First-principles data

Compound  Space group  System  Method  Remark  Result
MnS  Fm-3m  (110) face, d_slab = 10.1 Å  DFT-PBE  doubtful: it includes the strain energy of another functional's geometry  surface energy 0.67 J/m²
CoNiSi4  R-3m  neutral Co(Ni) defect, relative to the pure elements, supercell of 24 atoms  DFT-r2SCAN  -  formation energy -0.12 eV